First-principles data

Q: What does r2SCAN-D4//ωB97X-D3(BJ) give for the gas-phase dissociative ionization e⁻ + CO → C⁺ + O + 2 e⁻ (remark: not checked against measurements)?
A: The thermochemical threshold energy at 0 K is 22.58 eV.

Q: What does r2SCAN-D4//ωB97X-D3(BJ) give for the gas-phase dissociative electron attachment e⁻ + Ir(C2H4)(CO) → Ir(C2H4)⁻ + CO (remark: not checked against measurements; a ground state's spin is unsure)?
A: The thermochemical threshold energy at 0 K is 1.95 eV.

Q: What does CCSD(T)//ωB97X-D3(BJ) give for the gas-phase dissociative ionization e⁻ + TaMeCl2 → TaCl2⁺ + CH3 + 2 e⁻ (remark: not checked against measurements; a ground state's spin is unsure)?
A: The thermochemical threshold energy at 0 K is 10.78 eV.

Task: estimate the ωB97M-V//ωB97X-D3(BJ) result for the gas-phase dissociative electron attachment e⁻ + AlBr3(C2H4) → AlBr2(C2H4)⁻ + Br (remark: not checked against measurements).
Answer: thermochemical threshold energy at 0 K 1.43 eV

Q: What does ωB97M-V//ωB97X-D3(BJ) give for the reaction BCl(NH3)(g) + e⁻ → B(NH3)⁺(g) + Cl⁻(g) + e⁻ (remark: not checked against measurements)?
A: The thermochemical threshold energy at 0 K is 7.19 eV.

Q: What does PBE0-D3(BJ)//ωB97X-D3(BJ) give for the gas-phase dissociative electron attachment e⁻ + Ru(CNMe) → Ru + CNMe⁻ (as loosely held pieces) (CNMe: methyl isocyanide) (remark: not checked against measurements; an atom's spin-orbit lowering may be too small)?
A: The thermochemical threshold energy at 0 K is 2.25 eV.

Task: estimate the PBE0-D3(BJ)//ωB97X-D3(BJ) result for the gas-phase dissociative electron attachment e⁻ + Ir(dmae) → Ir + dmae⁻ (dmae: 2-dimethylaminoethoxo) (remark: not checked against measurements).
Answer: thermochemical threshold energy at 0 K 1.56 eV

Q: What does r2SCAN-D4//ωB97X-D3(BJ) give for the gas-phase dissociative electron attachment e⁻ + PdH(acac) → Pd(acac) + H⁻ (acac: acetylacetonato) (remark: not checked against measurements)?
A: The thermochemical threshold energy at 0 K is 1.71 eV.